Calculated properties

According to HSE06+D3, Cs₆Sb₂Se₇ (P2₁/m) has a magnetic moment of 0.0 μB/atom.

At the r2SCAN level, CsSc₄GeN₃ (Cmcm) shows a shear modulus of 37 GPa and a Young's modulus of 86 GPa.

According to PBEsol, the Ta₃Re₄Al(112) surface (I4/mmm) has a work function of 4.5 eV.

At the r²SCAN+rVV10 level, Pd₃Pb₃Bi₄ (Cmcm) shows a formation energy of -0.2 eV/atom.

According to r2SCAN, the Nb₃Cd(001) surface (C2/m) has a surface energy of 0.7 J/m2.

According to r²SCAN+rVV10, Ba₂SiAs₄ (I4̄2d) has a magnetic moment of 0.0 μB/atom.

At the r2SCAN level, ordered Na₀.₅Li₂.₅MgV₄B₉F (P3m1) (remark: with most of the surface rearranged) shows a flatness of the equilibrium shape of 8.39, a share of the equilibrium shape on its main form of face of 80 % and a mean surface energy of the equilibrium shape of 0.62 J/m².

At the LDA level, the (010) surface of fergusonite YNbO4 (C2/c) shows a surface energy of 0.9 J/m2.

At the the study of doping limits (r²SCAN, against HSE06's band edges) level, TiB₂O₅ (P2₁/c) shows a p-type doping limit above the valence-band top of 1.43 eV and a n-type doping limit below the conduction-band bottom of -0.81 eV.

According to r2SCAN, Sc₂AuZn (Fm3̄m) has a density of 7.72 g/cm³, an energy above competing phases of 15 meV/atom, a cohesive energy of 3.86 eV/atom and a states at Fermi level of 0.61 per eV per atom.

According to HSE06, PbSi2O5 (P21/c) has a formation energy of -2.5 eV/atom.

According to r²SCAN+U, Cs₄Ti₃Cl₁₀ (Cmce) has a shear modulus of 9 GPa and a Young's modulus of 23 GPa.

According to r²SCAN+rVV10, Sr8O7 (Fm-3m) has a shear modulus of 52 GPa and a Young's modulus of 129 GPa.

According to r²SCAN+rVV10, the Ta₃Ir₄Al₂Sb₃(001) surface (Fmm2) (remark: may be polar) has a surface energy of 2.2 J/m2.

At the r2SCAN level, the (001) surface of MgNi2H3 (Cmce) shows an adsorption energy of H by r2SCAN of -0.57 eV.

According to r2SCAN, NaCu₆Rh₉O₁₈ (C2/m) has a volume of 12 Å³/atom.

At the r2SCAN level, Cu13NiO8 (Cm) shows a density of 6.03 g/cm³, an energy above competing phases of 119 meV/atom, a cohesive energy of 4.02 eV/atom and a states at Fermi level of 0.26 per eV per atom.

At the r2SCAN level, La17GdO24Cl6 (P2/m) shows a density of 5.57 g/cm³, an energy above competing phases of 66 meV/atom and a cohesive energy of 6.61 eV/atom.

According to r2SCAN, Sr₂₃SiO₂₄ (Pm) has a magnetic moment of 0.0 μB/atom.

At the r²SCAN+U+rVV10 level, MnHAsO₄·H₂O (P2₁) shows a density of 3.36 g/cm³ and an energy above competing phases of 5 meV/atom. As measured, MnHAsO4(H2O) (krautite, P21/c) has a density of 3.274 g/cm³ (calculated from X-ray cell).

According to r2SCAN, the CaPb(BO₃)₂(101̄4) surface (R3̄) (on: cation) has an adsorption energy of H2O on a metal or metalloid ion of -1.07 eV, an adsorption energy of NH3 on a metal or metalloid ion of -1.27 eV and an adsorption energy of H2O on a metal or metalloid ion less that of NH3 of 0.20 eV.

At the r²SCAN+U level, KLiCu2Si4O12 (C2/m) shows a mean surface energy of the equilibrium shape of 0.54 J/m², a share of the equilibrium shape on its main form of face of 71 %, a flatness of the equilibrium shape of 4.51, an elongation of the equilibrium shape of 1.17 and a formation energy of a 5 nm particle of -2.283 eV per atom.

According to HSE06, RbMg₆(BF₄)F₁₂ (P1̄) has a computed band gap of 8.7 eV.

At the HSE06 level, Au₁₇InAl₁₈S₃₆ (Amm2) shows a volume of 20 Å³/atom.